Computed values

With LDA, we obtain for a tetragonal CsNaTe(100) slab (No. 129) (7.9 Å thick film) an E_vac − E_VBM of 4.00 eV.